First-principles data

TaMoCo8Al2 in P3m1 by PBEsol+DMFT → largest lasting moment of a d shell in the paramagnet 0.387 μB, largest instantaneous moment of a d shell 1.789 μB, mass enhancement of the quasiparticles 1.487
L21 TiCu₂Al, biaxially strained by -2.4% in the (111) plane by HSE06 hybrid DFT → density of states within about 0.2 eV of the Fermi level 0.317 states/eV per atom, mean Fermi velocity 6.741 10⁵ m/s
MgHg6S7 in R3m by PET-OMAD-S (machine-learned potential) (remark: without LO-TO splitting) → highest zone-center phonon 347 cm⁻¹
WPdNi2Ge2 in P4mm, +3.38% shear strain between [110] and [001] by optPBE-vdW → density of states within about 0.2 eV of the Fermi level 0.766 states/eV per atom
PrRhNiGeSb in P4/nmm by DFT (PBEsol) → density of states within about 0.2 eV of the Fermi level 2.117 states/eV per atom, spin polarisation near the Fermi level 75.37 %, largest spin moment on one atom 1.921 μB
orthorhombic intermetallic TiBi₄ in Ibam, #72 by DFT (PBEsol) → density of states within about 0.4 eV of the Fermi level 0.679 states/eV per atom
monoclinic zinc aluminum tin nitride (ZnAl₂SnN₄) in Pm, #6 by r2SCAN meta-GGA → hole mass (harmonic mean over directions) 0.609 m_e
monoclinic yttrium scandium gallium nitride (YSc₄GaN₆) in P2/m, #10 by r2SCAN meta-GGA → formation energy -1.77 eV per atom
monoclinic indium gallium aluminum arsenide (In₄Ga₂AlAs₇) in C2, #5, biaxially strained by +1.6% in the (001) plane by optB88-vdW → calculated band gap 0.00 eV
tetragonal CuAl₂PSe₂ in I-4m2, #119 by DFT (PBEsol) (remark: doubtful) → mean electronic relative permittivity 8.289, long-wavelength refractive index (mean over directions) 2.879
tetragonal intermetallic MgCo₄Zn₃ in P4/mmm, #123 by optB86b-vdW → volume 12.3 Å³ per atom
hexagonal intermetallic NpAlGa in P6/mmm, #191, P6/mmm site ordering, fraction of unlike pairs = 20% by DFT (PBEsol) → volume 18.0 Å³ per atom
tetragonal intermetallic CdPd₅Zn₂ in P4₂/mmc, #131 by r2SCAN meta-GGA → volume 15.1 Å³ per atom
tetragonal intermetallic Zr₅Au₃ in P4/mmm, #123 by PBEsol+SOC → density of states within about 0.2 eV of the Fermi level 0.749 states/eV per atom
rhombohedral Ti₂SbBi in R-3m, #166 by PBEsol+SOC → calculated band gap 0.00 eV
monoclinic intermetallic MnFe₃Co₂ in Pm, #6 by optB88-vdW (remark: doubtful: it includes the strain energy of another functional's geometry) → formation energy 0.06 eV per atom